Simulation summary

Within VASP (r2SCAN), GaAs doped with Si to 1×10¹³ cm⁻³ at a strain of −0.4% is found to have a dopant ionisation energy of 24.7 meV, a root mean square (RMS) radius of 3.90 nm and a freeze-out temperature of 32.5 K.
Cd-doped GaP (5×10¹⁶ cm⁻³) under +0.39% strain was studied in VASP (PBEsol), where its dopant ionisation energy equals 60.5 meV, its root mean square (RMS) radius equals 1.99 nm and its freeze-out temperature equals 174 K.
Within VASP (r2SCAN), +0.52%-strained GaP with Mg doping of 1.2×10¹⁵ cm⁻³ is found to have a dopant ionisation energy of 45.3 meV, a root mean square (RMS) radius of 2.47 nm and a freeze-out temperature of 83.6 K.